Calculated properties

C4H5IN2O (space group P-1), -4.5% biaxial strain parallel to (010); rVV10 (remark: doubtful); effective mass of electrons 1.26 m0
SeO2 (space group Pmc21), +2% biaxial strain in the (010) plane, other dimensions held; rev-vdW-DF2 (remark: doubtful: it relaxed to a cell whose proportions differ from the given one's by over 8%); effective mass of electrons 0.94 m0
α-cristobalite germanium oxide, under uniaxial strain of -0.8% in the [110] direction; PBEsol+D3(BJ); effective mass of electrons 0.41 m0
CsNa2AsO4 (space group I-42m); r²SCAN; effective mass of electrons 0.43 m0
La3NbO7 (space group Pnma), (100) in-plane biaxial strain of +2.4%, no out-of-plane cell relaxation; HSE06 (remark: doubtful); effective mass of electrons 1.49 m0
Ba2La2Cu2Se3S3 (space group Pm), +1.5% biaxial strain parallel to (001); PBEsol; effective mass of electrons 0.62 m0
HfFe2Ge (space group Fm-3m); mBJ (remark: doubtful); effective mass of electrons 1.55 m0
thortveitite-type Mg2As2O7 (space group C2/m); HSE06; effective mass of electrons 0.41 m0
wurtzite-kesterite Ag2ZnSiS4, at 6 gigapascals; PBEsol; effective mass of electrons 0.21 m0
ZnAl2Se4 (zinc aluminum selenide) (space group R-3m), +2% biaxial strain parallel to (0001); rev-vdW-DF2; effective mass of electrons 0.14 m0
Pb3HgZnS5 (space group R3m); LDA; effective mass of electrons 0.64 m0
Cd4GeSiO8 (space group P2/m), keeping the Cd4SnSiO8 lattice; r²SCAN; effective mass of electrons 0.18 m0